When TaV3C4 (space group Pm-3m, #221) is calculated with AM05, the bulk modulus is 329 GPa.
We ran SevenNet-l3i5 (machine-learned potential) on GaAlN2 (space group P3m1) and found that its bulk modulus is 181 GPa.
We ran DFT-PBE on GaP (gallium phosphide) (space group P63mc, #186) (using the InP cell parameters) and found that its bulk modulus is 19 GPa. Experiment gives unstrained GaP (F-43m) a bulk modulus of 88 GPa (293 K).
When Ba2TiO4 (barium orthotitanate) (space group I4/mmm, #139) is calculated with DFT-PBEsol, the bulk modulus is 115 GPa.